Computed values

When MoF₂ on Mo(321) is calculated with rev-vdW-DF2 (remark: some starts fell apart, so it may be short-lived), the shortest Mo_ads–Mo_surf distance is 2.49 Å, the shortest interfacial F–Mo bond, adsorbate F to surface Mo is 2.15 Å and the r_max(Mo–F), adsorbate-internal bonds is 2.07 Å.